Simulation summary

- Mg5In4 [P63/mcm]: r²SCAN electrons per atom (filled shells, In 5s) 1.6, band centre from the Fermi level (filled shells, In 5s) -5.28 eV, electrons per atom (filled shells, In 5p) 2.9, band centre from the Fermi level (filled shells, In 5p) -2.74 eV
- Ga4Ti8CN3 [P-3m1]: r²SCAN electrons per atom (filled shells, C 2p) 3.3, band centre from the Fermi level (filled shells, C 2p) -3.51 eV, electrons per atom (filled shells, N 2p) 4.1, band centre from the Fermi level (filled shells, N 2p) -5.61 eV